* gas-phase reaction SiMe4 + H2O → SiMe3(OH) + CH4: PBE0-D3(BJ) (remark: not checked against measurements; the barrier from the reactants' complex may be much higher) activation enthalpy at 298 K (one step, from separated reactants) 190.2 kJ/mol, activation entropy at 298 K and 1 bar (one step, from separated reactants) -136 J/(mol K)
* gas-phase reaction B(OMe)3 + NH3 → B(NH2)(OMe)2 + MeOH: ωB97M-V//PBE0-D3(BJ) (remark: not checked against measurements; the barrier from the reactants' complex may be much higher) activation enthalpy at 298 K (one step, from separated reactants) 102.8 kJ/mol, Gibbs energy of activation at 298 K and 1 bar (one step, from separated reactants) 148 kJ/mol, Gibbs energy of activation at 500 K and 1 bar (one step, from separated reactants) 179 kJ/mol, Gibbs energy of activation at 700 K and 1 bar (one step, from separated reactants) 208 kJ/mol